CsK2H3 [Immm] by r2SCAN+rVV10 -> atomic volume 26 A^3/atom
FeBe5 [P-3m1] by r2SCAN -> atomic volume 8 A^3/atom
LaYGeBr2 [R3m] by r2SCAN -> magnetization M 0.0 μB per atom
Cs2CuAuH6 [I4/mmm] by r2SCAN -> magnetization M 0.0 μB per atom